First-principles data

Compound	Symmetry	Method	Mean imaginary dielectric constant ε₂ due to interband transitions at wavelengths of 800 to 2500 nm
erbium monosilicide	Cmcm	DFT (r2SCAN)	16